{"formula": "gas-phase ligand exchange Mo((CH3)3CN)2(N(CH3)2)2 + BH3 → MoH((CH3)3CN)2(N(CH3)2) + BH2N(CH3)2", "xc": "r²SCAN-D4//ωB97X-D3(BJ)", "remark": "not checked against measurements", "ΔH_rxn at 298 K [kJ/mol]": -108.8}
{"formula": "protonolysis reaction WCl6(g) + PH3(g) → W(PH2)Cl5(g) + HCl(g)", "xc": "PBE0-D3(BJ)//ωB97X-D3(BJ)", "remark": "the same calculation in ωB97M-V missed its lab check on transition metals' reaction enthalpies", "ΔH_rxn at 298 K [kJ/mol]": 50.0}
{"formula": "the gas-phase ligand exchange Cu(P(CH3)3)(acac) + SiH2Cl2 → Cu(P(CH3)3)Cl + SiH2ClOC(CH3)(CHC(CH3)(O))", "case": "acac: acetylacetonate", "xc": "r²SCAN-D4//ωB97X-D3(BJ)", "remark": "not checked against measurements", "ΔH_rxn at 298 K [kJ/mol]": -21.8}
{"formula": "gas-phase oxidative addition CuCp + HCl → CuHCpCl", "xc": "PW6B95-D3(BJ)//ωB97X-D3(BJ)", "remark": "the same calculation in ωB97M-V missed its lab check on transition metals' reaction enthalpies; a species has a lower, rearranged form; the path may end in a higher isomer of the product; a species is a high-lying triplet, not what would really form", "ΔH_rxn at 298 K [kJ/mol]": 83.9}
{"formula": "the gas-phase addition WO2Cl2 + HBr → WO(OH)BrCl2", "xc": "CCSD(T)//ωB97X-D3(BJ)", "remark": "not checked against measurements", "ΔH_rxn at 298 K [kJ/mol]": -23.9}
{"formula": "gas-phase protolysis Rh(cod)Cp + HBr → Rh(cod)Br + CpH", "case": "cod: 1,5-cyclooctadiene", "xc": "r²SCAN-D4//ωB97X-D3(BJ)", "remark": "the same calculation in ωB97M-V missed its lab check on transition metals' reaction enthalpies", "ΔH_rxn at 298 K [kJ/mol]": 57.9}
{"formula": "protonolysis reaction CuCl(g) + HBr(g) → CuBr(g) + HCl(g)", "xc": "PBE0-D3(BJ)//ωB97X-D3(BJ)", "remark": "the same calculation in ωB97M-V missed its lab check on transition metals' reaction enthalpies", "ΔH_rxn at 298 K [kJ/mol]": -25.5}
{"formula": "metathesis reaction SiHF3 + AlH3 → SiH2F2 + AlH2F in the gas phase", "xc": "ωB97M-V//ωB97X-D3(BJ)", "remark": "not checked against measurements", "ΔH_rxn at 298 K [kJ/mol]": -28.3, "ΔG of reaction at 100 °C and 1 bar [kJ/mol]": -35.1, "ΔG of reaction at 200 °C and 1 bar [kJ/mol]": -36.8, "ΔG of reaction at 300 °C and 1 bar [kJ/mol]": -38.4, "ΔG of reaction at 400 °C and 1 bar [kJ/mol]": -40.0}
{"formula": "gas-phase reaction Hf(CH3)2Cp2 + SiH(NH2)3 → HfH(CH3)2Cp + Si(NH2)3(cyclo[CHCHCHCHCH])", "case": "second reactant: a molecular model of a hydride on nitride; surface modeled: silicon nitride", "xc": "ωB97M-V//ωB97X-D3(BJ)", "remark": "not checked against measurements", "ΔH_rxn at 298 K [kJ/mol]": 176.9, "ΔG of reaction at 100 °C and 1 bar [kJ/mol]": 158.1, "ΔG of reaction at 200 °C and 1 bar [kJ/mol]": 153.7, "ΔG of reaction at 300 °C and 1 bar [kJ/mol]": 149.3, "ΔG of reaction at 400 °C and 1 bar [kJ/mol]": 144.9}
{"formula": "protonolysis reaction RuF5(g) + HCl(g) → RuClF4(g) + HF(g)", "xc": "r²SCAN-D4//ωB97X-D3(BJ)", "remark": "the same calculation in ωB97M-V missed its lab check on transition metals' reaction enthalpies", "ΔH_rxn at 298 K [kJ/mol]": -55.0}
{"formula": "metathesis reaction GeH(CH2CH3)3 + Zn(C2H5)2 → Ge(CH2CH3)4 + ZnH(C2H5) in the gas phase", "xc": "PW6B95-D3(BJ)//ωB97X-D3(BJ)", "remark": "not checked against measurements", "ΔH_rxn at 298 K [kJ/mol]": -14.0}
{"formula": "metathesis reaction CoCl2 + SiH2I2 → CoClI + SiH2ClI in the gas phase", "xc": "CCSD(T)//ωB97X-D3(BJ)", "remark": "not checked against measurements", "ΔH_rxn at 298 K [kJ/mol]": -27.3}
{"formula": "protonolysis reaction HfI4(g) + PH3(g) → Hf(PH2)I3(g) + HI(g)", "xc": "PW6B95-D3(BJ)//ωB97X-D3(BJ)", "remark": "the same calculation in ωB97M-V missed its lab check on transition metals' reaction enthalpies", "ΔH_rxn at 298 K [kJ/mol]": 131.4}
{"formula": "gas-phase reaction Mo((CH3)3CN)2(N(CH3)2)2 + SiH3OH → Mo((CH3)3CNH)((CH3)3CN)(N(CH3)2)2(OSiH3)", "case": "second reactant: a molecular model of a lone silanol, in its smallest model; surface modeled: silica", "xc": "ωB97M-V//ωB97X-D3(BJ)", "remark": "not checked against measurements", "ΔH_rxn at 298 K [kJ/mol]": -51.5, "ΔG of reaction at 100 °C and 1 bar [kJ/mol]": 27.3, "ΔG of reaction at 200 °C and 1 bar [kJ/mol]": 47.9, "ΔG of reaction at 300 °C and 1 bar [kJ/mol]": 68.3, "ΔG of reaction at 400 °C and 1 bar [kJ/mol]": 88.4}
{"formula": "the gas-phase reaction CF2C(OH)CHC(CF3)OH → CF2C(O)CHC(CF3)OH + H", "xc": "ωB97M-V//PBE0-D3(BJ)", "remark": "not checked against measurements", "enthalpy of reaction at 298 K [kJ/mol]": 297.1}
{"formula": "protonolysis reaction MoF5(g) + H2O2(g) → Mo(OOH)F4(g) + HF(g)", "xc": "ωB97M-V//ωB97X-D3(BJ)", "remark": "this method missed its lab check on transition metals' reaction enthalpies", "ΔH_rxn at 298 K [kJ/mol]": -13.0, "ΔG of reaction at 100 °C and 1 bar [kJ/mol]": -1.8, "ΔG of reaction at 200 °C and 1 bar [kJ/mol]": 0.6, "ΔG of reaction at 300 °C and 1 bar [kJ/mol]": 2.8, "ΔG of reaction at 400 °C and 1 bar [kJ/mol]": 4.8}
{"formula": "the gas-phase oxidative addition RhH(CO)3 + Cl2 → RhHCl2(CO)3", "xc": "PBE0-D3(BJ)//ωB97X-D3(BJ)", "remark": "the same calculation in ωB97M-V missed its lab check on transition metals' reaction enthalpies; the path may end in a higher isomer of the product", "ΔH_rxn at 298 K [kJ/mol]": -198.4}
{"formula": "the gas-phase ligand exchange RhH(CO)4 + SiH3N(CH3)2 → Rh(N(CH3)2)(CO)4 + SiH4", "xc": "PW6B95-D3(BJ)//ωB97X-D3(BJ)", "remark": "not checked against measurements", "ΔH_rxn at 298 K [kJ/mol]": 140.0}
{"formula": "protonolysis reaction RuCl3F(g) + HF(g) → RuCl2F2(g) + HCl(g)", "xc": "ωB97M-V//ωB97X-D3(BJ)", "remark": "this method missed its lab check on transition metals' reaction enthalpies; a ground state's spin is unsure", "ΔH_rxn at 298 K [kJ/mol]": 50.2, "ΔG of reaction at 100 °C and 1 bar [kJ/mol]": 44.9, "ΔG of reaction at 200 °C and 1 bar [kJ/mol]": 43.2, "ΔG of reaction at 300 °C and 1 bar [kJ/mol]": 41.5, "ΔG of reaction at 400 °C and 1 bar [kJ/mol]": 39.7}
{"formula": "gas-phase reaction between CoH(PF3)4 and atomic Cl yielding Co(PF3)4 and HCl by abstraction", "xc": "PW6B95-D3(BJ)//ωB97X-D3(BJ)", "remark": "the same calculation in ωB97M-V missed its lab check on transition metals' reaction enthalpies", "ΔH_rxn at 298 K [kJ/mol]": -157.1}
{"formula": "metathesis reaction ScH2Cl + BH3 → ScH3 + BH2Cl in the gas phase", "xc": "PBE0-D3(BJ)//ωB97X-D3(BJ)", "remark": "not checked against measurements", "ΔH_rxn at 298 K [kJ/mol]": 130.0}
{"formula": "the gas-phase oxidative addition Ru(acac)2(CO) + N2H4 → Ru(acac)2(NH2)2(CO)", "case": "acac: acetylacetonate", "xc": "ωB97M-V//ωB97X-D3(BJ)", "remark": "this method missed its lab check on transition metals' reaction enthalpies; a species has a lower, rearranged form", "ΔH_rxn at 298 K [kJ/mol]": 2.1, "ΔG of reaction at 100 °C and 1 bar [kJ/mol]": 62.2, "ΔG of reaction at 200 °C and 1 bar [kJ/mol]": 78.0, "ΔG of reaction at 300 °C and 1 bar [kJ/mol]": 93.5, "ΔG of reaction at 400 °C and 1 bar [kJ/mol]": 108.6}
{"formula": "gas-phase insertion pathway from RhCl3 + SiF2 to Rh(SiClF2)Cl2", "xc": "CCSD(T)//ωB97X-D3(BJ)", "remark": "the same calculation in ωB97M-V missed its lab check on transition metals' reaction enthalpies; a ground state's spin is unsure; a large T1 diagnostic", "ΔH_rxn at 298 K [kJ/mol]": -311.6}
{"formula": "the gas-phase oxidative addition Ru(CO)3 + H2S → RuH(SH)(CO)3", "xc": "ωB97M-V//ωB97X-D3(BJ)", "remark": "this method missed its lab check on transition metals' reaction enthalpies", "ΔH_rxn at 298 K [kJ/mol]": -199.7, "ΔG of reaction at 100 °C and 1 bar [kJ/mol]": -141.1, "ΔG of reaction at 200 °C and 1 bar [kJ/mol]": -125.1, "ΔG of reaction at 300 °C and 1 bar [kJ/mol]": -109.3, "ΔG of reaction at 400 °C and 1 bar [kJ/mol]": -93.6}
{"formula": "the gas-phase protolysis Pt(CH3)2(cod) + (CH3)2NNH2 → Pt(CH3N(CH3)NH)(CH3)(cod) + CH4", "case": "cod: 1,5-cyclooctadiene", "xc": "PW6B95-D3(BJ)//ωB97X-D3(BJ)", "remark": "the same calculation in ωB97M-V missed its lab check on transition metals' reaction enthalpies", "ΔH_rxn at 298 K [kJ/mol]": -43.3}
{"formula": "gas-phase oxidative addition WCp2 + SiH2Cl2 → W(SiH2Cl)Cp2Cl", "xc": "PBE0-D3(BJ)//ωB97X-D3(BJ)", "remark": "the same calculation in ωB97M-V missed its lab check on transition metals' reaction enthalpies; strong spin-orbit coupling is left out", "ΔH_rxn at 298 K [kJ/mol]": -187.5}
{"formula": "gas-phase ligand exchange Ti(N(CH3)2)2Cl2 + Al(CH3)3 → Ti(N(CH3)2)(CH3)Cl2 + Al(N(CH3)2)(CH3)2", "xc": "PBE0-D3(BJ)//ωB97X-D3(BJ)", "remark": "not checked against measurements", "ΔH_rxn at 298 K [kJ/mol]": 29.9}
{"formula": "gas-phase reaction (MeCp)Rh(1,3-chd) + HCOOH → Rh(HCOO)(1,3-chd) + MeCpH", "case": "MeCpH: 1-methylcyclopentadiene, chd: 1,3-cyclohexadiene", "xc": "PW6B95-D3(BJ)//ωB97X-D3(BJ)", "remark": "the same calculation in ωB97M-V missed its lab check on transition metals' reaction enthalpies", "ΔH_rxn at 298 K [kJ/mol]": 96.4}
{"formula": "metathesis reaction SiH2I2 + Ga(CH3)3 → SiHI2CH3 + GaH(CH3)2 in the gas phase", "xc": "PBE0-D3(BJ)//ωB97X-D3(BJ)", "remark": "not checked against measurements", "ΔH_rxn at 298 K [kJ/mol]": -25.1}
{"formula": "gas-phase ligand exchange Cu(dmap)2 + SiH3N(CH3)2 → Cu(N(CH3)2)(dmap) + SiH3OCH(CH2N(CH3)2)(CH3)", "case": "dmap: 1-dimethylamino-2-propoxide", "xc": "ωB97M-V//ωB97X-D3(BJ)", "remark": "not checked against measurements", "ΔH_rxn at 298 K [kJ/mol]": 57.4, "ΔG of reaction at 100 °C and 1 bar [kJ/mol]": 44.3, "ΔG of reaction at 200 °C and 1 bar [kJ/mol]": 41.4, "ΔG of reaction at 300 °C and 1 bar [kJ/mol]": 38.5, "ΔG of reaction at 400 °C and 1 bar [kJ/mol]": 35.8}
{"formula": "gas-phase protolysis WHCp2Cl + HCl → WCp2Cl2 + H2", "xc": "PW6B95-D3(BJ)//ωB97X-D3(BJ)", "remark": "the same calculation in ωB97M-V missed its lab check on transition metals' reaction enthalpies", "ΔH_rxn at 298 K [kJ/mol]": -47.3}
{"formula": "formation of MoO(OH)Cl2F from MoO2Cl2 and HF via gas-phase addition", "xc": "ωB97M-V//ωB97X-D3(BJ)", "remark": "not checked against measurements", "ΔH_rxn at 298 K [kJ/mol]": -11.8, "ΔG of reaction at 100 °C and 1 bar [kJ/mol]": 38.8, "ΔG of reaction at 200 °C and 1 bar [kJ/mol]": 52.7, "ΔG of reaction at 300 °C and 1 bar [kJ/mol]": 66.5, "ΔG of reaction at 400 °C and 1 bar [kJ/mol]": 80.2}